At the CCSD(T)//ωB97X-D3(BJ) level, the gas-phase dissociative electron attachment e⁻ + PMe2(NHMe) → PMe(NHMe)⁻ + CH3 (remark: not checked against measurements) shows a thermochemical threshold energy at 0 K of 2.49 eV. At the CCSD(T)//ωB97X-D3(BJ) level, dissociative electron ionisation of an isolated CH₂F₂ molecule giving neutral CHF₂, H⁺ and 2 outgoing electrons shows a thermochemical threshold energy at 0 K of 17.92 eV. According to B2GP-PLYP-D3(BJ)//ωB97X-D3(BJ), the dissociative attachment process e + CF₂I → F⁻ + CFI in the gas phase (remark: not checked against measurements) has a thermochemical threshold energy at 0 K of 0.82 eV. At the ωB97M-V//ωB97X-D3(BJ) level, the gas-phase ion-pair formation e⁻ + CoCl2(NH3) → CoCl2⁻ + NH3⁺ + e⁻ (remark: not checked against measurements) shows a thermochemical threshold energy at 0 K of 8.66 eV. At the r²SCAN-D4//ωB97X-D3(BJ) level, the gas-phase dissociative ionization e⁻ + GeH2(SMe2) → GeH(SMe2) + H⁺ + 2 e⁻ (remark: not checked against measurements) shows a thermochemical threshold energy at 0 K of 16.49 eV. According to B2GP-PLYP-D3(BJ)//ωB97X-D3(BJ), the gas-phase dissociative electron attachment e⁻ + SiMe2(CF3) → SiMe2⁻ + CF3 (remark: not checked against measurements) has a thermochemical threshold energy at 0 K of 2.28 eV. According to ωB97M-V//ωB97X-D3(BJ), the H-loss channel forming SnH₂(SH)⁻ in DEA to gaseous SnH₃(SH) (remark: not checked against measurements) has a thermochemical threshold energy at 0 K of 0.81 eV. At the ωB97M-V//ωB97X-D3(BJ) level, the gas-phase ion-pair formation e⁻ + SiMe2(OSiH3) → SiMe(OSiH3)⁺ + CH3⁻ + e⁻ (remark: not checked against measurements) shows a thermochemical threshold energy at 0 K of 10.05 eV.